With PBE, we obtain for the (0001) facet of LiAg3 in No. 194 (film 11.7 angstroms in thickness) a computed VBM–CBM gap of 0.00 eV.
Calculations on the (100) facet of TiGeSi in No. 15 (film 6.4 angstroms in thickness) with PBEsol yield a computed VBM–CBM gap of 0.00 eV.
With LDA, we obtain for the (001) facet of MnP-type zirconium monotelluride (film 3.5 angstroms in thickness) a computed VBM–CBM gap of 0.00 eV.
Calculations on SiGe in No. 156 with TPSS yield a computed VBM–CBM gap of 0.51 eV. In experiments on Si0.5Ge0.5 (alloy, amorphous), the optical gap is 1.43 eV (film, hydrogenated a-Si,Ge:H, about 50 at.% Ge, magnetron sputtered, Tauc plot).
Calculations on the (100) facet of GaAlN2 in No. 115 (film 4.7 angstroms in thickness) with PBEsol yield a computed VBM–CBM gap of 1.37 eV.
With B3LYP, we obtain for Cs2SnI6 in Fm-3m a computed VBM–CBM gap of 1.35 eV.
With PBEsol, we obtain for the (11-20) surface of Cu6Zn in R-3m (6.4 Å film) a computed VBM–CBM gap of 0.00 eV.
Calculations on the (10-10) facet of NiAs-type magnesium telluride in No. 194 (film 18.1 angstroms in thickness) with r²SCAN yield a computed VBM–CBM gap of 1.64 eV. As measured, bulk MgTe (phase not stated) has a band gap of 3.49 eV.
Calculations on AlInPAs in No. 6 with PBE0 yield a computed VBM–CBM gap of 2.63 eV.
With PBE, we obtain for the (11-20) surface of HfSiC2 in R3m (5.0 Å film) (remark: doubtful: the gap is so narrow that the bands may be crossed or inverted) a computed VBM–CBM gap of 0.07 eV.
With PBE, we obtain for the (100) surface of HfZrO4 in I-4m2 (8.0 Å film) a computed VBM–CBM gap of 3.98 eV.
With HSE06, we obtain for the (010) surface of Nb2S5 in Pmmn (7.5 Å film) (remark: doubtful: the step to a band edge, which was taken from another method's bands, may not hold here) a computed VBM–CBM gap of 0.21 eV.
With PBEsol, we obtain for the (10-10) facet of aluminium nitride (film 5.4 angstroms in thickness) a computed VBM–CBM gap of 2.58 eV. When bulk AlN (wurtzite, P63mc) is measured, the band gap is 6.2 eV (298 K).
With PBEsol, we obtain for the (010) facet of ZrNb3 in No. 65 (film 4.8 angstroms in thickness) a computed VBM–CBM gap of 0.00 eV. Experimentally, bulk Zr0.25Nb0.75 (alloy) has a band gap of 0 eV (metallic, no gap).
With LDA, we obtain for a (001) film of MoPt (about 10 Å thick ({10-10} on the underlying hexagonal axes), with Ag for the outermost Pt) a computed VBM–CBM gap of 0.00 eV.
With PBE, we obtain for the (10-11) facet of ilmenite sodium niobium oxide (film 13.4 angstroms in thickness) a computed VBM–CBM gap of 3.85 eV. Measurements on bulk NaNbO3 (Pbcm) find a band gap of 3.4 eV (photoconductivity).
Calculations on WRu3 in No. 194 with PBEsol yield a computed VBM–CBM gap of 0.00 eV.
Calculations on a (100) film of GaAl3 (film thickness ~13 Å, {211}-oriented with respect to the parent cubic axes, In in place of the outermost Ga) with vdW-DF-cx yield a computed VBM–CBM gap of 0.00 eV.
With PBE, we obtain for the (110) surface of ScAlN2 in P4/mmm (17.2 Å film) a computed VBM–CBM gap of 1.05 eV.
Calculations on a sheet of Bi2SSeTe in No. 160 (3-layer-thick film) with PW91 yield a computed VBM–CBM gap of 0.22 eV.
With r²SCAN, we obtain for CuAu-ordered AlGaAs2 in No. 115 a computed VBM–CBM gap of 1.49 eV.
With LDA, we obtain for the (001) facet of rock-salt silver(I) chloride (film 14.0 angstroms in thickness) a computed VBM–CBM gap of 0.76 eV. Measurements on bulk AgCl (Fm-3m) find a band gap of 3.25 eV (0 K, indirect).
With PBEsol, we obtain for the (001) facet of rock-salt caesium chloride in No. 225 (film 10.3 angstroms in thickness) a computed VBM–CBM gap of 4.73 eV. Measurements on bulk CsCl (Pm-3m) find a band gap of 8.3 eV.
With revPBE, we obtain for the (11-20) facet of L11 PtPd in No. 166 (film 8.2 angstroms in thickness) a computed VBM–CBM gap of 0.00 eV.
With RPBE, we obtain for the (11-20) facet of Li4Ag2InBi in No. 160 (film 4.6 angstroms in thickness) a computed VBM–CBM gap of 0.00 eV.
With HSE06@PBE, we obtain for Na2CdCl4 in No. 55 a computed VBM–CBM gap of 5.07 eV.
Calculations on the (100) facet of D022 titanium trialuminide in No. 139 (film 9.6 angstroms in thickness) with LDA yield a computed VBM–CBM gap of 0.00 eV. As measured, bulk TiAl3 (phase not stated) has a band gap of 0 eV (metallic, no gap).
Calculations on MgCd4Se5 in R3m with PBEsol+D3 yield a computed VBM–CBM gap of 0.73 eV.
With r²SCAN, we obtain for Pt2RuNiSi4 in Pm a computed VBM–CBM gap of 0.00 eV.
Calculations on the (110) surface of B2 PdAl in Pm-3m (8.6 Å film) with PBEsol yield a computed VBM–CBM gap of 0.00 eV.
Calculations on cuprite (dicopper oxide) with HSE06 yield a computed VBM–CBM gap of 2.12 eV. In experiments on it, the band gap is 2.0 eV (0 K).
With HSE06, we obtain for the (11-20) surface of MgCdTe2 in R3m (9.2 Å film) a computed VBM–CBM gap of 2.75 eV.